{"compound": "rhombohedral In3AlSb4", "space_group": "R3m, no. 160", "method": "DFT-PBE", "remark": "doubtful: so small a gap may close between the k-points", "computed E_gap [eV]": 0.03}
{"compound": "monoclinic NbW2Mo", "space_group": "Pm, no. 6", "system": "uniaxial [100] strain of +0.75%", "method": "DFT-PBE", "computed E_gap [eV]": 0.00}
{"compound": "hexagonal SiGe", "space_group": "P-6m2, no. 187", "system": "biaxial ε_∥ = +1.6%, (0001) plane", "lab value": "Si0.5Ge0.5 (alloy, amorphous): optical gap = 1.45 eV (film, hydrogenated a-Si,Ge:H, about 50 at.% Ge, glow discharge, Tauc plot)", "method": "DFT-PBE", "computed E_gap [eV]": 0.25}
{"compound": "rhombohedral WTi4C5", "space_group": "R-3m, no. 166", "method": "LAK", "computed E_gap [eV]": 0.00}
{"compound": "VSnS4", "space_group": "P3m1", "method": "DFT-HSE06", "computed E_gap [eV]": 0.27}
{"compound": "Hf2TiS3Se3", "system": "two-dimensional structure, both in-plane lattice constants changed by +2%", "method": "DFT-HSE06", "computed E_gap [eV]": 1.39}
{"compound": "trigonal ScAlN2", "space_group": "P3m1, no. 156", "system": "biaxial ε_∥ = +3%, (0001) plane", "method": "DFT-HSE06", "computed E_gap [eV]": 3.87}
{"compound": "cubic CoNi3Al4", "space_group": "Im-3m, no. 229", "system": "biaxial ε_∥ = -1%, (001) plane", "method": "DFT-PBEsol", "computed E_gap [eV]": 0.00}